DFT results

Within RPBE//rev-vdW-DF2, C₂H₅(ads) → CH₃CH(ads) + H(ads) on ε-TaN(10-11) (N termination) is found to have a transition-state energy relative to the adsorbed reactant of 0.70 eV.
the reaction CHCO* → CHC* + O* on Ir(211) was studied in optB88-vdW//rev-vdW-DF2 (remark: the same calculation in rev-vdW-DF2 missed its lab check), where its transition-state energy relative to the adsorbed reactant equals 1.62 eV.
Within RPBE//rev-vdW-DF2, MoOF₄* → MoF₄* + O* on Mo(110) with 8.0 × 10¹⁴ O atoms/cm² present beforehand (periodic surface cell of 1.12 square nanometres) (remark: the layer rearranges into a higher form than its reference, and a lower one may exist) is found to have a transition-state energy relative to the adsorbed reactant of 0.01 eV, a reverse Ea relative to isolated adsorbed products of 0.67 eV, a saddle-point energy with respect to the gaseous reactant of -0.44 eV and a ΔETS relative to the clean surface (gas-phase reference for both) of 1.47 eV.
the reaction SiN(CH3)2* → N(CH3)2* + Si* on Si-terminated IrSi(011) (axes b < a < c) was studied in r²SCAN+rVV10//rev-vdW-DF2 (remark: the same calculation in rev-vdW-DF2 missed its lab check), where its transition-state energy relative to the adsorbed reactant equals 0.23 eV.
scission of surface-bound Ti(HBr)NBr₂ into surface-bound TiNBr₂ and HBr on the N/Ti termination of TiN(100) was studied in r²SCAN+rVV10//rev-vdW-DF2 (remark: the same calculation in rev-vdW-DF2 missed its lab check; a bond is so stretched that an adsorbate may be little more than its pieces; freeing the products takes more than this barrier; a reactant or product has no intact minimum), where its transition-state energy relative to the adsorbed reactant equals 0.05 eV.
Within r²SCAN+rVV10//rev-vdW-DF2, CHCCHC* → CCHCC* + H* on Al/Ir-terminated IrAl(110) (remark: the same calculation in rev-vdW-DF2 missed its lab check; a much lower path may exist) is found to have a transition-state energy relative to the adsorbed reactant of 1.35 eV.
CH₃C(C)O* → CH₃CO* + C* on Ni(111) was studied in optB88-vdW//rev-vdW-DF2 (remark: the same calculation in rev-vdW-DF2 missed its lab check), where its transition-state energy relative to the adsorbed reactant equals 1.13 eV.
Within rev-vdW-DF2, the splitting of Mo(PF₃)₃* into Mo(PF₃)₂* and PF₃* on the tetragonal MoSi₂(112) surface with silicon as the outermost layer (remark: this method missed its lab check) is found to have a transition-state energy relative to the adsorbed reactant of 0.89 eV.
the reaction Al(CH3CH(CH3)O)Cl2* → Al(CH3CH(CH3)O)Cl* + Cl* on Al-terminated Al3Ti(110) was studied in rev-vdW-DF2 (remark: this method missed its lab check; the top lies below the separated reactants or products), where its transition-state energy relative to the adsorbed reactant equals 0.27 eV and its saddle-point energy with respect to the gaseous reactant equals -2.40 eV.
Within r²SCAN+rVV10//rev-vdW-DF2, CH₂C(CH₂)CO* dissociation into CH₂CCH₂* and CO* on Ru(10-11) (remark: the same calculation in rev-vdW-DF2 missed its lab check) is found to have a transition-state energy relative to the adsorbed reactant of 0.60 eV.
Within r²SCAN+rVV10//rev-vdW-DF2, the reaction CpH* → (Cp)* + H* on Si-terminated PtSi(011) (axes b < a < c) (remark: the same calculation in rev-vdW-DF2 missed its lab check; a much lower path may exist) is found to have a transition-state energy relative to the adsorbed reactant of 1.56 eV and a saddle-point energy with respect to the gaseous reactant of -1.02 eV.
Within rev-vdW-DF2, the reaction Co(Me-amd)* → Co(CH3NC(CH3)NCH2)* + H* on Al/Co-terminated CoAl(110) (Me-amd: N,N'-dimethylacetamidinate) (remark: this method missed its lab check) is found to have a transition-state energy relative to the adsorbed reactant of 0.31 eV.
the reaction AlCpI* → AlI* + (Cp)* on Al/Sc-terminated Al3Sc(111) was studied in rev-vdW-DF2 (remark: this method missed its lab check), where its transition-state energy relative to the adsorbed reactant equals 0.29 eV.
the reaction C₂H₄* → CH₂CH* + H* on Ru/Si-terminated CsCl-type RuSi(110) was studied in optB88-vdW//rev-vdW-DF2 (remark: the same calculation in rev-vdW-DF2 missed its lab check), where its transition-state energy relative to the adsorbed reactant equals 1.01 eV and its saddle-point energy with respect to the gaseous reactant equals 0.09 eV.
Within rev-vdW-DF2, the surface reaction Mo(NH)Br(ads) → Mo(NH)(ads) + Br(ads) on the Mo/N-terminated (001) plane of β-Mo₂N (remark: this method missed its lab check; the saddle has no imaginary mode on a rigid slab; the program warned about an electronic state) is found to have a transition-state energy relative to the adsorbed reactant of 0.74 eV.
SiH₃SiH₂* → SiH₃* + SiH₂* on Si-terminated NbSi₂(10-12) was studied in optB88-vdW//rev-vdW-DF2 (remark: the same calculation in rev-vdW-DF2 missed its lab check; the surface itself rearranges; the barrier may be far too high, as the path may not begin at the reactant's lowest pose), where its transition-state energy relative to the adsorbed reactant equals 0.59 eV.
the reaction OH* → H* + O* on Al-terminated RuAl(100) precovered with 20.5 O per nm² (periodic surface cell of 1.07 square nanometres) was studied in rev-vdW-DF2 (remark: this method missed its lab check on clean surfaces' barriers; the surface itself rearranges; the layer rearranges into a higher form than its reference, and a lower one may exist; an adsorbed state may be short-lived; the layer has a lower arrangement that the search missed; the barrier may be too high, as the path starts above the reactants' lowest state; the saddle has no imaginary mode on a rigid slab; may include a further rebuilding of the surface), where its transition-state energy relative to the adsorbed reactant equals 2.80 eV.
SiCl₃* → SiCl₂* + Cl* on C49 TiSi₂(021) (Si-terminated, a < c < b setting) was studied in optB88-vdW//rev-vdW-DF2 (remark: the same calculation in rev-vdW-DF2 missed its lab check), where its transition-state energy relative to the adsorbed reactant equals 0.42 eV.
the reaction CH3C* → CH2C* + H* on Si-terminated ZrSi2(021) (axes c < a < b) was studied in r²SCAN+rVV10//rev-vdW-DF2 (remark: the same calculation in rev-vdW-DF2 missed its lab check), where its transition-state energy relative to the adsorbed reactant equals 0.92 eV.
Within rev-vdW-DF2, the reaction SiCl3N(C(CH3)(NCH(CH3)2))(CH(CH3)2)* → iPr-amd* + SiCl3* on Si-terminated NiSi2(111) (iPr-amd: N,N'-diisopropylacetamidinate) (remark: this method missed its lab check; a lower, chelated state may have been missed; the saddle is mainly another motion than the bond's breaking) is found to have a transition-state energy relative to the adsorbed reactant of 0.74 eV.
Within r²SCAN+rVV10//rev-vdW-DF2, the reaction H2* → 2 H* on Si-terminated CoSi2(111) precovered with 16.1 Si per nm² (periodic surface cell of 1.12 square nanometres) (remark: the same calculation in rev-vdW-DF2 missed its lab check on clean surfaces' barriers) is found to have a transition-state energy relative to the adsorbed reactant of 0.63 eV, a reverse Ea relative to isolated adsorbed products of 1.64 eV and a saddle-point energy with respect to the gaseous reactant of 0.59 eV.
scission of surface-bound SiH₃SiH₂SiH₂ into surface-bound SiH₃SiH₂ and SiH₂ on the Co/Si termination of CoSi(100) was studied in RPBE//rev-vdW-DF2 (remark: an adsorbate has partly split; only an estimate, as no saddle converged), where its transition-state energy relative to the adsorbed reactant equals 0.61 eV.
Within RPBE//rev-vdW-DF2, the reaction Ta(CH3CH(CH2)CH3)F4* → TaF4* + CH3CH(CH2)CH3* on Al-terminated Al3Ta(110) (remark: the barrier may be too low, as DFT didn't follow the whole path) is found to have a transition-state energy relative to the adsorbed reactant of 0.44 eV.
Within optB88-vdW//rev-vdW-DF2, Al(C₂H₅)₂F* → Al(C₂H₅)₂* + F* on Al/Ni-terminated NiAl(110) (remark: the same calculation in rev-vdW-DF2 missed its lab check; the top lies below the separated reactants or products) is found to have a transition-state energy relative to the adsorbed reactant of 0.53 eV and a saddle-point energy with respect to the gaseous reactant of -1.05 eV.